At the WC level, WMoN2 in P3m1 shows a N(E) within ~0.4 eV of EF of 0.359 states/eV per atom.
At the GGA-PBEsol level, Mg substituting for Li in NaLiNb2O6 in R3 (1 in 4) shows a unit-cell parameter a of 5.337 Å, a c-axis length of 13.79 Å, an average distance from the dopant site to its 6 nearest neighbors of 2.155 Å and a relative change in mean atomic volume of -0.200 %.
According to GGA-PBEsol, the (111) face of cuprite (cuprous oxide) (thickness t = 9.8 Å) has a computed direct band gap of 0.542 eV. In experiments on bulk Cu2O (Pn-3m), the band gap is 2.2 eV (0 K).
According to SevenNet-l3i5 (machine-learned potential), rhombohedral ordered Sr0.25Ca0.75O in R-3m has a polycrystalline shear modulus in the Voigt-Reuss-Hill approximation of 63.25 GPa, a VRH Young's modulus of 155.7 GPa, a c11 of 178.3 GPa, a c12 of 55.27 GPa, a c13 of 54.63 GPa and a c33 of 182.4 GPa.
According to GGA-PBE, a (0001) film of NbC (about 9 Å thick, with In for the outermost Nb) has a mean nearest-neighbor separation of 2.156 Å, a vertical distance between the top and bottom atoms of 7.448 Å and a nearest-neighbour distance from a substitution site to the rest of the slab of 2.171 Å.
According to r²SCAN, monoclinic Ta2Nb4C3 in C2/m has a N(E) within ~0.2 eV of EF of 0.262 states/eV per atom.
At the PET-MAD-S 1.6 (machine-learned potential) level, a (100)-oriented tetragonal Ga2Sc2Li surface in P4/mbm (thickness t = 6.9 Å) shows a surface energy γ of 1.45 J/m².
According to DFT-LDA, a sheet of InS in P-6m2 (4 layers) has an electron affinity of 5.18 eV.
According to GGA-PBEsol, the (100) surface of Ba2Mn2OSe2F2 in I4/mmm (6.4 Å film) has a surface energy γ of 0.71 J/m².
At the r²SCAN+rVV10 level, cubic Rh2Sr in Fd-3m shows a N(E) within ~0.4 eV of EF of 1.080 states/eV per atom.
At the SevenNet-l3i5 (machine-learned potential) level, a neutral O vacancy defect (Vac_O) in cubic calcium sulfate (CaSO4) in F-43m (24-atom supercell, elemental reference states) shows an E_f of 3.00 eV.
At the DFT-LDA level, a film with its surfaces parallel to the (111) planes of Ag3Ni (roughly 9 Å in thickness, outermost Ag sites occupied by Pt) shows an E_vac − EF of 5.93 eV.
At the rVV10 level, rhombohedral B2CTe in R3m shows a N(E) within ~0.2 eV of EF of 0.219 states/eV per atom and an average vF of 6.913 10⁵ m/s.
According to GGA-PBE, the (0001) face of hexagonal rhenium (Re) in P63/mmc (thickness t = 11.2 Å) has a N(E) within ~0.2 eV of EF of 0.600 states/eV per atom.
According to MACE-MPA-0 (machine-learned potential), a 2D sheet of monoclinic ReMoS4 in Cm (1-layer) (remark: doubtful: it includes the strain energy of another functional's geometry) has a ΔHf of -0.62 eV/atom.
According to GGA-PBE, a neutral Br vacancy defect (Vac_Br) in rutile-type calcium bromide (24-atom simulation cell) (remark: doubtful) has a net spin magnetisation per cell of 0.000 μB and a largest single-site spin moment (m_max) of 0.000 μB.